{"compound": "orthorhombic MoSe₃", "space_group": "Cmcm, No. 63", "method": "DFT (LDA)", "average volume per atom [Å³/atom]": 24}